Simulation summary

trigonal NiAl2 (P-3m1, trigonal), (11-20)-oriented surface, 7.0 Å thick film by DFT (PBE) -> density of states within about 0.2 eV of the Fermi energy 0.574 states/eV per atom
cubic ZrSiO4 (zirconium(IV) silicate) (F-43m, cubic), gallium replacing silicon (Ga_Si), sublattice concentration 1/4 by DFT (PBEsol) -> total spin magnetic moment of the cell 1 Bohr magnetons, maximum spin magnetic moment on a single atom 0.090 Bohr magnetons
LiIrGa2, (110)-oriented film, thickness ≈ 8 Å, Ag substituted for the outermost Li by DFT (PBEsol) -> density of states within about 0.2 eV of the Fermi energy 0.440 states/eV per atom
Ga2TeSe (P3m1), sheet, 1 layer by HSE06@PBE (remark: doubtful) -> ionization potential 5.8 eV
cubic double perovskite Ba2CaMoO6, (110)-oriented surface, 12.0 Å thick film by DFT (PBE) -> ionization potential 4.9 eV
cubic Sc4AlRu3 (Im-3m, cubic) by PET-OMat-S (machine-learned potential) -> heat of formation -0.5 eV/atom
MgHfO3 (R3c), neutral O interstitial, 40-atom cell by DFT (PBEsol) -> calculated widest band gap in the vicinity of the Fermi level 4.096 eV, calculated energy gap between occupied and unoccupied states 4.096 eV
fluorite-type lutetium dihydride by r2SCAN+D3(BJ) (remark: doubtful: it includes the strain energy of another functional's geometry) -> heat of formation -0.8 eV/atom; vs lab value: formation enthalpy = -208 kJ/mol
orthorhombic VTaO4 (Cmmm, orthorhombic), neutral vanadium-on-tantalum antisite defect, supercell size: 24 atoms, reference: pure elements by DFT (PBE) -> defect formation energy 0.9 eV
Sc2InN3 (P-3m1), C substituting for N (next to 3 In and 3 Sc), 1 in 12 by DFT (PBEsol) (remark: doubtful: it includes the strain energy of another functional's geometry) -> substitution energy 3.7 eV
rhombohedral Cs2LiCoF6 (R-3m, rhombohedral) by MACE-MPA-0 (machine-learned potential) -> average volume per atom 17 Å³/atom
orthorhombic CuSn4 (Ccce, orthorhombic) by SCAN (remark: doubtful: it includes the strain energy of another functional's geometry) -> heat of formation 0.1 eV/atom
monoclinic Ni3Sn4 (C2/m, monoclinic), (001)-oriented surface, 15.0 Å thick film by DFT (PBEsol) -> surface energy γ 1.1 J/m^2
Ta2O5 (tantalum(V) oxide), (010)-oriented film, thickness ≈ 13 Å, Se substituted for the outermost O by DFT (PBE) -> E_vac − E_F 4.3 eV
W2MoTe3Se3, 2D sheet by DFT (PBE) (remark: doubtful) -> E_vac − E_CBM 3.8 eV
C (carbon), substitutional lithium (Li_C) in a sheet, with 3.12% lithium by HSE06 hybrid DFT (remark: doubtful) -> E_vac − E_CBM 3.0 eV
ScInSi2O7 (C2) by DFT (PBEsol) -> average high-frequency dielectric constant 3.546
η-AuSn4 (Ccce, orthorhombic), (001)-oriented surface, 9.8 Å thick film by DFT (PBE) -> E_vac − E_F 4.3 eV
monoclinic SnGeSi8C10 (Pm, monoclinic) by revPBE (remark: doubtful) -> electron effective mass m* 0.38 m_0
triclinic Sb4Se3Te3 (P-1, triclinic), bromine replacing selenium (Br_Se) (3-fold site), sublattice concentration 1/9 by PBEsol+D3(BJ) (remark: doubtful: it includes the strain energy of another functional's geometry) -> substitution energy 0.1 eV
monoclinic Ta2Mo2S5Se3 (Pm, monoclinic) by HSE06 hybrid DFT -> calculated E_g 0.0 eV
trigonal In3GaTe2Se2 (P3m1, trigonal), arsenic replacing selenium (As_Se) (next to 3 Ga), sublattice concentration 1/8 by PBE+D3(BJ) -> unit cell dimension a 4.121 Å, unit cell dimension c 16.47 Å, mean distance between the dopant and its 3 nearest neighbours 2.523 Å, volume change per atom -1.232 %
tetragonal WMoCuAl5 (P4/mmm, tetragonal) by DFT (PBEsol) -> density of states within about 0.4 eV of the Fermi energy 0.163 states/eV per atom
monoclinic YNbO4 (yttrium orthoniobate) (P2/c, monoclinic), (001)-oriented surface, 13.1 Å thick film by revPBE -> E_vac − E_CBM 3.7 eV
hexagonal WMoSe4 (P-6m2, hexagonal), antimony replacing molybdenum (Sb_Mo), sublattice concentration 1/4 by rev-vdW-DF2 -> substitution energy 4.6 eV
Sn3SSe5, 2D sheet by DFT (PBEsol) (remark: doubtful) -> E_vac − E_CBM 5.2 eV
orthorhombic Ga3AsSb2 (Imm2, orthorhombic), (100)-oriented surface, 8.6 Å thick film by r2SCAN meta-GGA (remark: doubtful: it includes the strain energy of another functional's geometry) -> surface energy γ 0.6 J/m^2
PtPdNi2 (Pmmm), (110) surface, 4.3 Å film by DFT (PBE) -> E_vac − E_F 5.2 eV
orthorhombic ZrGeSi (F222, orthorhombic), (110)-oriented surface, 8.9 Å thick film by DFT (PBEsol) -> ⟨d_NN⟩ 2.628 Å, slab thickness between the outermost nuclei 8.037 Å, separation of the closest pair of atoms 2.538 Å
monoclinic Li2HfO3 (lithium metahafnate) (C2/c, monoclinic), (010)-oriented surface, 13.4 Å thick film by DFT (PBEsol) -> E_vac − E_CBM 2.3 eV
monoclinic AlInGa6As8 (Pm, monoclinic) by MACE-MPA-0 (machine-learned potential) -> heat of formation -0.3 eV/atom
tetragonal InAg (P4/mmm, tetragonal) by revPBE (remark: doubtful: it includes the strain energy of another functional's geometry) -> enthalpy of mixing ΔH_mix with respect to pure I4/mmm indium and I4/mmm silver 19.04 meV atom⁻¹